Simulation summary

Crystal	Space group	Case	Theory	Remark	Result	measured
Ti2HgN(10-10) surface	P63/mmc	-	r2SCAN meta-GGA	-	γ_surf 1.6 J m-2	-
La4Cu(310) surface	I4/m	-	r2SCAN meta-GGA	-	WF 3.0 eV	-
Na5SbO5	C2/m	-	r2SCAN meta-GGA	-	calculated density 3.69 g cm⁻³; ΔE vs. competing phases 11 meV/atom; energy of cohesion 3.71 eV atom⁻¹	-
Ti3Mn	Fm-3m	-	r2SCAN+rVV10, with independent particles	-	365 nm k value of the film 2.97; thin-film refractive index (n) at λ = 365 nm 3.48	-
Hf2ZrC3	P-3m1	-	r2SCAN meta-GGA	-	atomic volume 13 Å³/atom	-
Sn5Te6	C2/m	temperature: 300	r2SCAN meta-GGA	-	four-phonon contribution to the total scattering rate of heat-carrying phonons at 300 K (BTE, r2SCAN) 14.2 %; r2SCAN BTE mean free path Λ_50 at 50% thermal conductivity accumulation at 300 K 10.0 nm	-
Sr2MgGe2N2	P21/m	(10-1) surface	r2SCAN meta-GGA	-	WF 2.9 eV	-
NaNi4As3	P4/mmm	-	r2SCAN meta-GGA	-	magnetic moment 0.0 Bohr magnetons per atom	-
Fe5Ir3	Cmmm	-	r2SCAN, with independent particles	-	365 nm k value of the film 3.31; thin-film refractive index (n) at λ = 365 nm 3.13	-
1T-SiS2	-	-	r2SCAN meta-GGA	-	heat of formation -0.6 eV atom⁻¹	SiS2 (Ibam): formation enthalpy -250.6 kJ/mol (298 K)
Zr2Tc	Cmcm	-	Meep, on r2SCAN	-	image contrast of the mask's dense lines 91.5 %; mask's best-focus shift between two pitches 13.5 nm	-
filled skutterudite LaFe4As12	Im-3	-	r2SCAN+DMFT at 600 K with no U on the anions and a fixed double counting, paramagnetic, from the conductivity under 0.5 eV	-	DMFT plasma energy from the partial conductivity sum rule with a cutoff of 0.5 eV 2.07 eV	-
CaBi2O4	C2/m	-	the Bethe-Salpeter equation for an X-ray absorption spectrum (on r2SCAN's bands)	at one of O's 2 sites	O K-edge XANES first-peak cross section (BSE) 1.93 Mb	-
W5N6	P63/mcm	-	r2SCAN+rVV10	-	heat of formation -0.6 eV atom⁻¹	-
Cu3MgFe2O8	C2/m	temperature: 300, grain: 20	Boltzmann equation in r2SCAN+U	without scattering by electrons or spins	average lattice thermal conductivity at 300 K from the Boltzmann transport equation with r2SCAN+U 16.38 W m-1 K-1; κ_lat along the lowest-conductivity axis (T = 300 K, BTE, r²SCAN+U) 13.59 W m-1 K-1; ratio of κ_ph along the most conductive direction to that along the least conductive (300 K, Boltzmann equation, r²SCAN+U) 1.32; κ_l,avg at T = 300 K and grain size d = 20 nm from r²SCAN+U 5.17 W m-1 K-1	-
Hg3CdTe4	P-43m	-	HSEsol	-	atomic volume 34 Å³/atom	-
DyBrF2	R-3m	-	HSE06+D3	4f levels left out	calculated direct band gap 6.34 eV; calculated fundamental gap including spin–orbit effects 6.09 eV	-
L12 Ni3Ge	-	-	phonons alone in r2SCAN, at 300 K	-	conduction-electron mean free path at 300 K calculated with r2SCAN plus any correction for spin-orbit interaction 10.3 nm; phonon contribution to the electrical resistivity at 300 K at the r2SCAN level, with any spin-orbit coupling (SOC) correction included 37.79 uOhm cm	-
K2ZnGeTe4	I-42m	-	r2SCAN meta-GGA	-	shear modulus 12 GPa; elastic modulus (E) 30 GPa	-
CaNb2O4	Pbcm	temperature: 300, mass of: Ca, mass: 137.3	Boltzmann equation in r2SCAN, with Ca's mass set to 137.3	-	directionally averaged κ_L at 300 K from the r2SCAN phonon BTE with one element's mass altered 22.35 W m-1 K-1; maximum directional κ_L at 300 K from the r2SCAN phonon Boltzmann transport equation with one element's mass modified 30.25 W m-1 K-1; lowest directional κ_L at 300 K (r2SCAN, phonon BTE, mass of one element altered) 8.03 W m-1 K-1; r2SCAN-BTE phonon thermal conductivity anisotropy factor (highest/lowest direction) at 300 K after changing the atomic mass of one element 3.77; isotopically pure average lattice thermal conductivity at 300 K (r2SCAN, BTE, one element's mass changed) 22.92 W m-1 K-1; mean relative phonon linewidth at 300 K (BTE, r2SCAN, one element's mass changed) 0.53 %	-
PbBi2Te4	R-3m	-	r2SCAN+rVV10, at 300 K with vibrations	-	equilibrium volume at 300 K (r2SCAN + phonons) 35.10 Å³/atom	-
CuIn3Sb2Te2	P-4m2	-	HSE06+D3	-	magnetic moment 0.0 Bohr magnetons per atom	-
BiAsS3	Pnma	-	r2SCAN meta-GGA	-	heat of formation -0.3 eV atom⁻¹	-
Ca5Al2	Ibam	-	r2SCAN meta-GGA	-	atomic volume 32 Å³/atom	-
SrCa3La2Bi2O12	P1	gap: own, wavelength: 589, thickness: 500	r2SCAN with independent particles and r2SCANh's gap, where absorption reaches 1 per μm	by direct transitions alone, 0.25 eV above the indirect gap	photon energy at α = 1 × 10⁴ cm⁻¹ 4.15 eV	-
Ba3V2O3S4	P63	-	r2SCAN+rVV10	the magnetic order is undecided	highest magnetic moment on any atom 1.74 Bohr magnetons; net magnetization 0.09 T; FM stabilisation energy against the most favourable competing order 0.0 meV per magnetic atom	-
Ba2TmNbO6	Fm-3m	-	DFT (PBEsol)	-	f → unoccupied band transition energy within Hubbard-I 5.0 eV	-
Sc3CrO6	R-3	-	r2SCAN meta-GGA	-	heat of formation -3.5 eV atom⁻¹	-
CsCdI3	P63/mmc	-	r2SCAN+rVV10	-	calculated density 4.97 g cm⁻³; ΔE vs. competing phases 5 meV/atom; energy of cohesion 2.43 eV atom⁻¹	-
CaPtAl	Pnma	-	the Boltzmann equation for a metal (r2SCAN, scaled by Ziman's formula, with PBEsol's spin-orbit correction)	-	electrical resistivity due to phonon scattering at 77 K in the Ziman approximation, using r2SCAN with any correction for spin-orbit interaction 5.48 uOhm cm	-
Sc2InAl	P4/mmm	-	r2SCAN meta-GGA	-	atomic volume 21 Å³/atom	-
W3Co3N	Fd-3m	-	r2SCAN meta-GGA	-	shear modulus 123 GPa; elastic modulus (E) 324 GPa	-